Calculated properties

| Formula | Space group | System | Theory | Remark | Result |
|---|---|---|---|---|---|
| Ag12InSn3 | P4/mmm | neutral tin-site vacancy (VSn) (site 1 of 2), 32-atom simulation cell, with respect to the elemental phases | AM05 | doubtful: it includes the strain energy of another functional's geometry | defect formation energy 1.2 eV |
| MnFe3Se4 | P-42m | - | r2SCAN meta-GGA | - | largest spin moment on one atom 3.232 μB |
| MgAg6Al | P4/mmm | aluminum-site mercury (HgAl), 1 out of 4 | optPBE-vdW | doubtful: it includes the strain energy of another functional's geometry | substitution energy 0.4 eV |
| Fe3Ni7(110) surface | C2/m | 13.4 Å thick film | DFT-LDA | - | net moment 1.3 μB/atom |
| MgAg2TiSe4(100) surface | I-4 | 8.9 Å thick film | HSE06 hybrid DFT | - | theoretical band gap 2.0 eV |
| CaY2Se4 | Imma | (110) surface, 8.7 Å film | HSEsol+SOC | doubtful: it includes the strain energy of another functional's geometry | surface energy 0.5 J/m2 |
| RuCo4Ni | Amm2 | (110) surface, 6.4 Å film | r2SCAN meta-GGA | - | mean distance to the nearest neighbour 2.366 Å; distance between the film's outermost nuclei 5.402 Å; shortest distance between two atoms 2.312 Å |
| RbFeSe2 | C2/c | neutral Se vacancy, 32-atom cell | DFT (PBEsol) | - | net spin moment of the cell 0.000 μB; largest spin moment on one atom 2.786 μB |